First-principles data

Within r²SCAN+D3(BJ), a neutral O interstitial in NaSrRhF6 [P312] (27-atom cell, from the pure elements) is found to have a defect formation energy of 1.2 eV.
Within DFT (LDA), a sheet of W2N3 [P63/mmc] (2 layers) is found to have a calculated band gap of 0.0 eV.
Within PET-OMAD-S (machine-learned potential), the (010) surface of CdZnSeTe [Cc] (17.2 Å film) is found to have a surface energy of 0.3 J/m2.
MnRe5Cd2Ge4 [Cmmm] was studied in DFT-HSE06 (remark: not the ground state), where its bulk modulus equals 167 GPa.